First-principles data

| compound | case | method | remark | result |
|---|---|---|---|---|
| tetragonal SnO2 (P42/mnm) with 4.17% of the Sn atoms replaced by W (1.1×10²¹ cm⁻³) | periodic array of neutral dopants, at the undoped r2SCAN lattice, no spin-orbit coupling | TASK on r²SCAN geometries | not checked against measurements; dopant states pin the Fermi level, so the carrier count is an estimate | shift of the valence band edge on doping (aligned at the host's cores) -0.022 eV; spectral weight kept by the valence band edge 100 %; share of the valence band edge on W 0.0 %; spin splitting of the valence band edge (minority minus majority) -0.006 eV; shift of the conduction band edge on doping (aligned at the host's cores) 0.090 eV; spectral weight kept by the conduction band edge 94 % |
| Mo-doped β-Ga2O3 (C2/m, 1.67% of Ga sites substituted, 6.3×10²⁰ cm⁻³) | periodic array of neutral dopants, site beside 6 O, at the undoped r2SCAN lattice, no spin-orbit coupling | r²SCAN | not checked against measurements | shift of the valence band edge on doping (aligned at the host's cores) -0.013 eV; spectral weight kept by the valence band edge 99 %; share of the valence band edge on Mo 0.0 %; spin splitting of the valence band edge (minority minus majority) 0.009 eV; shift of the conduction band edge on doping (aligned at the host's cores) 0.055 eV; spectral weight kept by the conduction band edge 97 % |
| Al-substituted Si3Ge (P-4m2, 1.56% of Ge atoms replaced, dopant density 1.9×10²⁰ cm⁻³) | ordered alloy, periodic array of neutral dopants, at the undoped r2SCAN lattice, no spin-orbit coupling | r²SCAN | not checked against measurements | shift of the valence band edge on doping (aligned at the host's cores) 0.041 eV; spectral weight kept by the valence band edge 93 %; share of the valence band edge on Al 1.2 %; shift of the conduction band edge on doping (aligned at the host's cores) 0.019 eV; spectral weight kept by the conduction band edge 99 %; share of the conduction band edge on Al 0.3 % |
| P42/mnm phase of SnO2 in which tantalum substitutes for 2.08% of the tin atoms (5.7×10²⁰ dopants per cm³) | periodic array of neutral dopants, at the undoped r2SCAN lattice, no spin-orbit coupling | LAK on r²SCAN geometries | not checked against measurements | shift of the valence band edge on doping (aligned at the host's cores) -0.019 eV; spectral weight kept by the valence band edge 98 %; share of the valence band edge on Ta 0.0 %; shift of the conduction band edge on doping (aligned at the host's cores) 0.030 eV; spectral weight kept by the conduction band edge 99 %; share of the conduction band edge on Ta 0.6 % |
| tetragonal SnO2 (P42/mnm) with 3.12% of the O atoms replaced by Cl (1.7×10²¹ cm⁻³) | periodic array of neutral dopants, at the undoped r2SCAN lattice, site symmetry mm2, no spin-orbit coupling | HSE06 on r²SCAN geometries | not checked against measurements; another form is close in energy, and other methods may prefer it | shift of the valence band edge on doping (aligned at the host's cores) -0.025 eV; spectral weight kept by the valence band edge 94 %; share of the valence band edge on Cl 2.8 %; shift of the conduction band edge on doping (aligned at the host's cores) -0.182 eV; spectral weight kept by the conduction band edge 98 %; share of the conduction band edge on Cl 1.5 % |
| bulk SiGe (F-43m) in which 1.56% of the silicon sites are occupied by gallium (impurity density 3.7×10²⁰ cm⁻³) | ordered alloy, periodic array of neutral dopants, at the undoped r2SCAN lattice, no spin-orbit coupling | TASK on r²SCAN geometries | not checked against measurements | shift of the valence band edge on doping (aligned at the host's cores) 0.075 eV; spectral weight kept by the valence band edge 96 %; share of the valence band edge on Ga 2.3 %; shift of the conduction band edge on doping (aligned at the host's cores) 0.031 eV; spectral weight kept by the conduction band edge 99 %; share of the conduction band edge on Ga 0.4 % |
| bulk SiGe (F-43m) in which 0.926% of the silicon sites are occupied by indium (impurity density 2.2×10²⁰ cm⁻³) | ordered alloy, periodic array of neutral dopants, at the undoped r2SCAN lattice, no spin-orbit coupling | TASK on r²SCAN geometries | not checked against measurements | shift of the valence band edge on doping (aligned at the host's cores) 0.068 eV; spectral weight kept by the valence band edge 92 %; share of the valence band edge on In 2.4 %; shift of the conduction band edge on doping (aligned at the host's cores) 0.016 eV; spectral weight kept by the conduction band edge 99 %; share of the conduction band edge on In 0.3 % |
| GaAs (F-43m) with Si on 1.56% of the As sites (3.4×10²⁰ cm⁻³) | periodic array of neutral dopants, at the undoped r2SCAN lattice, no spin-orbit coupling | TASK on r²SCAN geometries | not checked against measurements | shift of the valence band edge on doping (aligned at the host's cores) 0.070 eV; spectral weight kept by the valence band edge 95 %; share of the valence band edge on Si 2.6 %; shift of the conduction band edge on doping (aligned at the host's cores) 0.043 eV; spectral weight kept by the conduction band edge 97 %; share of the conduction band edge on Si 0.2 % |